Simulation summary

Pb2SSe (P3m1), (11-20) surface, 8.4 Å film by DFT-LDA => CBM depth below vacuum 3.97 eV
WNbS₂Se₂ (Pm) by GFN1-xTB (tight binding) => electronic density of states near the Fermi level (within about 0.4 eV) 0.598 states/eV per atom
ZrHfSiGeO₈ (I-4m2) by DFT (PBE) => ΔEf -2.87 eV per atom
Al4InAs3Sb2 (Cm) by LAK => theoretical band gap Eg 1.66 eV
SnZn₄GeSi₂O₁₂ (R3) by MACE-MPA-0 (machine-learned potential) => volume per atom 10.3 Å³/atom
Hf3S5Te, sheet by HSE06 hybrid DFT => ionization potential (IP) 6.39 eV
Si₃H, 2D slab by r2SCAN meta-GGA => CBM depth below vacuum 3.62 eV
ZnMgSi₂O₆ (R3), Sb at the Si position (Sb_Si) (site 1 of 2), 1 in every 8 substituted by DFT (PBEsol) (remark: doubtful) => ΔE_sub 6.71 eV
TiHfGe₂Si₂ (F222) by DFT (PBE) => length of lattice vector a 5.043 angstrom, b-axis lattice constant 8.644 angstrom, lattice parameter c 8.899 angstrom, theoretical density 7.324 g/cc, average nearest-neighbour interatomic distance 2.646 angstrom, shortest interatomic distance 2.635 angstrom
bcc Mo(001) surface, film 15.8 angstroms in thickness by optB88-vdW => electronic density of states near the Fermi level (within about 0.2 eV) 0.832 states/eV per atom
O3-CoNaO₂, Cl at the O position (Cl_O), doped with 25% chlorine by LDA+U (remark: doubtful: the moment doesn't fit the electron count, so bands are partly filled on this k-mesh) => total magnetization of the cell 6.8 μ_B, largest on-site spin moment 3.067 μ_B
SnTiBa₂O₆ (Amm2), neutral O vacancy defect (Vac_O) (next to 2 Sn), 30-atom supercell by DFT (PBEsol) => mean radial displacement of the defect's first coordination shell (positive outward) -0.094 angstrom, largest host-atom relaxation distance 0.191 angstrom